Simulation summary

| compound | symmetry | theory | result | experiment |
|---|---|---|---|---|
| FeTaO4 | Cmmm | r²SCAN+U | max. atomic-sphere spin moment m_s 4.03 μ_B | FeTaO4 (P42/mnm): ordered moment 2.96 μB (for Fe, 77 K) |
| C20H16N2O8 | P-1 | r²SCAN+rVV10 | stiffness coefficient c24 0.1 GPa; stiffness coefficient c25 -2.1 GPa; stiffness coefficient c26 -3.9 GPa; stiffness coefficient c34 1.2 GPa; stiffness coefficient c35 6.2 GPa; stiffness coefficient c36 0.2 GPa | - |